At the r²SCAN ΔSCF on r²SCAN+rVV10 geometries level, a surface Co atom (bonded to 9 Co, and to S of the adsorbate; 0.1 Å above the adsorbate-free surface's top heavy atom; one of 3 alike) beside reacted COS (split into CO (on Co) and S (on Co)) on Co(0001) (clean surface) (coverage 1.19 per nm²) (remark: its lab check passed, but had no case like this; its calibration, in a metal, may not carry over; other products may be lower; about the mean of a spin-split line) shows a Co 2p3/2 binding energy (referenced to the Fermi level, calibrated to one measured line) of 778.33 eV.